| formula | space group | theory | result |
|---|---|---|---|
| BaMgAu₂Sn | I-4m2, no. 119 | r2SCAN | real permittivity ε′ at 633 nm -7.3; imaginary part of the dielectric function at 633 nm 19 |
| Rb₄Co₂S₅ | P-1, no. 2 | r2SCAN+rVV10 | E_f -1.0 eV atom⁻¹ |
| potassium calcium bromide | Cmcm, no. 63 | r2SCAN+rVV10 | n(K 3p) per atom summed over filled states 6.0; VBM-referenced center of mass of the occupied K 3p partial DOS -11.76 eV; n(Br 4p) per atom summed over filled states 5.8; VBM-referenced center of mass of the occupied Br 4p partial DOS -1.08 eV |
| Zr₄ZnSn | P4/mcc, no. 124 | r2SCAN | volume per atom 22 A^3/atom |
| SrLaCuTe2S | Cmcm | HSE06 | theoretical minimum direct band gap 1.80 eV; theoretical energy gap including spin-orbit interaction 1.06 eV; theoretical minimum direct band gap with spin-orbit coupling 1.60 eV |
| SrAgSn₂ | Cmcm, no. 63 | r2SCAN | average Sr Bader charge 1.42 e; average Ag Bader charge -0.59 e; average Sn Bader charge -0.41 e |
| Sr₂GaSi | P2₁/m, no. 11 | r2SCAN | bare plasma frequency ωpl 2.13 eV; rms band velocity at the Fermi level 3.16 ×10⁵ m/s; ρλ 36.9 ×10⁻¹⁶ Ω m²; lowest free-carrier plasma energy 1.25 eV; largest intraband plasma frequency 2.55 eV; electrical resistivity times electron mean free path (ρ·λ) for transport along the best axis 26.4 ×10⁻¹⁶ Ω m² |
| Sr₆Sn₂Si | P-62m, no. 189 | r2SCAN | n(Sn 5s) per atom summed over filled states 1.7; barycentre of the filled part of the Sn 5s band referenced to the Fermi energy -6.77 eV; n(Sn 5p) per atom summed over filled states 4.4; barycentre of the filled part of the Sn 5p band referenced to the Fermi energy -1.30 eV; n(Si 3p) per atom summed over filled states 4.4; barycentre of the filled part of the Si 3p band referenced to the Fermi energy -1.67 eV |